{"formula": "ZrNb₄Mn₅(101) surface", "sg": "#123", "case": "6.0 Å thick film", "xc": "PBEsol", "density of states within about 0.2 eV of the Fermi level [states/eV per atom]": 0.912, "spin polarisation near the Fermi level [%]": 0.80, "largest spin moment on one atom [μB]": 3.713}
{"formula": "Ti3Se", "sg": "Cmcm", "case": "(010) surface, 4.7 Å film", "xc": "PBEsol", "density of states within about 0.2 eV of the Fermi level [states/eV per atom]": 1.163}
{"formula": "Pd₂InAl(110) surface", "sg": "#123", "case": "13.0 Å thick film", "xc": "MVS", "remark": "doubtful", "density of states within about 0.2 eV of the Fermi level [states/eV per atom]": 0.328}
{"formula": "Ti2NiAu", "sg": "P4mm", "case": "(110) surface, 11.1 Å film", "xc": "r²SCAN", "density of states within about 0.2 eV of the Fermi level [states/eV per atom]": 0.705}
{"formula": "Ag4Cu", "sg": "R-3m", "case": "(0001) surface, 11.4 Å film", "xc": "HSE06", "density of states within about 0.2 eV of the Fermi level [states/eV per atom]": 0.247}
{"formula": "cerium dicarbide", "case": "(110)-oriented film, about 10 Å thick, with calcium in place of the outermost cerium", "xc": "vdW-DF2", "density of states within about 0.2 eV of the Fermi level [states/eV per atom]": 1.027, "spin polarisation near the Fermi level [%]": 49.51, "largest spin moment on one atom [μB]": 0.446}
{"formula": "CaPdCd(100) surface", "sg": "#62", "case": "10.8 Å thick film", "xc": "HSEsol", "density of states within about 0.2 eV of the Fermi level [states/eV per atom]": 0.420}
{"formula": "Y₅InTe₄(100) surface", "sg": "#87", "case": "9.6 Å thick film", "xc": "r²SCAN", "density of states within about 0.2 eV of the Fermi level [states/eV per atom]": 0.492}